hydroxylated α-Al₂O₃ substrate, (0001) face, bridging OH site density 15.3 nm⁻², reaction O-H* + O-AlBr2* → (O)2AlBr* + HBr (later ligand exchange; following O-H* + AlBr3 → O-AlBr2* + HBr; the grafted Al is bonded to one O and two OH of the surface), 1.37 nm² simulation cell by transition-state theory on RPBE//r2SCAN+rVV10 (remark: r2SCAN+rVV10 missed its lab check on barriers) -> base-10 logarithm of the barrier-crossing rate constant in s⁻¹ at 100 °C 8.4, base-10 logarithm of the barrier-crossing rate constant in s⁻¹ at 200 °C 9.3, base-10 logarithm of the barrier-crossing rate constant in s⁻¹ at 300 °C 9.9, base-10 logarithm of the barrier-crossing rate constant in s⁻¹ at 400 °C 10.3
baddeleyite-type hafnium(IV) oxide, (Nb_Hf + Sr_Hf) complex, charge -2, spin 1/2, about C1 symmetry, nucleus: Hf with 7 O at 2.05 to 2.24 Å, 3.39 Å from the atom with the most spin by hybrid DFT (HSE06) (remark: hardly checked against measurements for such a metal; the isotropic part lacks core polarization) -> ¹⁷⁷Hf principal hyperfine coupling constant (smallest in magnitude) 14.8 MHz, ¹⁷⁷Hf principal hyperfine coupling constant (middle by magnitude) 15.3 MHz, largest-magnitude principal value of the ¹⁷⁷Hf hyperfine tensor 16.0 MHz
gaseous Si(OEt)2, name: diethoxosilicon by binary-encounter-Bethe (BEB) theory on G0W0 levels//ωB97X-D3(BJ) (remark: this method missed its lab check) -> peak total electron-impact ionisation cross-section 18.3 Å²
an O vacancy near the interface of SiO2 on Si(110), 2.6 Å into the amorphous SiO2 from interface 2, at a site bonded to 2 Si by hybrid DFT (HSE06) (remark: one site in one model; the carrier is trapped on other atoms nearby; its rebonding leaves an atom further out short of a bond; this method missed its lab check) -> effective correlation energy U_eff at charge state +1 -1.26 eV